Formula  Case  Method  Remark  ΔE_seg for the most stable segregation site, bulk Mo substitutional reference (negative = attractive) [eV]
Cu-doped Σ5 (310)[001] symmetric tilt grain boundary of bcc Mo  Γ = 1/0.78 atoms/nm²  GGA-PBEsol  the same calculation in r2SCAN missed its lab check  -0.49